{"compound": "α-cristobalite SiO2(101) with a single-silanol density of 4.9 nm⁻²", "system": "band of the O-H stretch of weakly hydrogen-bonded OH bonded to Si (the higher in wavenumber of 2 such; 3 modes per cell) at the reacting site before the step O-H* + Si(nPr)(OMe)3 → O-Si(nPr)(OMe)2* + MeOH, lateral cell size 1.6 nm²", "method": "PBEsol", "remark": "not checked against measurements", "IIR per cell (E ⊥ surface) [km/mol]": 3.7}
{"compound": "otherwise H-passivated (110) surface of Si", "system": "band of the bend of SiH bonded to three Si (4 modes per cell) at the reacting site after the step SiH3CH3(g) → SiH3* + CH3* (at two bonded surface atoms (bare Si and bare Si)), lateral cell size 1.3 nm²", "method": "rev-vdW-DF2", "remark": "not checked against measurements; the product may have lower forms", "IIR per cell (E ⊥ surface) [km/mol]": 2.6}
{"compound": "β-Si3N4(10-10) with 4.5 NH2 and 4.5 NH per nm²", "system": "band of the antisymmetric N-H stretch of hydrogen-bonded NH2 bonded to Si (4 modes per cell) at the reacting site before the step N-H* + Hf(NMe2)4 → N-Hf(NMe2)3* + HNMe2, 1.3 nm² cell", "method": "rev-vdW-DF2", "remark": "not checked against measurements", "IIR per cell (E ⊥ surface) [km/mol]": 0.2}
{"compound": "amorphous InGaZnO4 with 6.9 OH/nm²", "system": "band of the rock of CH3 bonded to N (the 3rd highest in wavenumber of 4 such; one mode per cell) at the reacting site before the step O-H* + O-SiMe2(NMe2)* → (O)2SiMe2* + HNMe2 (earlier: SiMe2(NMe2)2 binds at O-H and loses NMe2 as HNMe2), lateral cell size 1.2 nm²", "method": "r²SCAN+rVV10", "remark": "not checked against measurements; one small patch, and a learned potential made the glass", "IIR per cell (E ⊥ surface) [km/mol]": 0.5}
{"compound": "hydroxylated m-HfO2(-111) surface (OH coverage: 2.3 nm⁻² terminal, 2.3 nm⁻² bridging)", "system": "band of the S-C stretch of CH2 bonded to C and S (one mode per cell) at the reacting site after the step OH* + EtSH → SEt* + H2O, lateral cell size 1.3 nm²", "method": "PBEsol", "remark": "not checked against measurements; the product may have lower forms; rough, from few k-points", "IR band intensity per simulation cell (sum over both field directions parallel to the surface) [km/mol]": 2.0}
{"compound": "clean Si0.25Ge0.75(001) (2 × 1)", "system": "band of the rock of BH2 bonded to Si (one mode per cell) at the reacting site after the step BH3(g) → BH2* + H* (at the two atoms of one dimer (bare Si and bare Si)), lateral cell size 2.5 nm²", "method": "r²SCAN+rVV10", "remark": "not checked against measurements; the product may have lower forms", "IIR per cell (E ⊥ surface) [km/mol]": 0.0}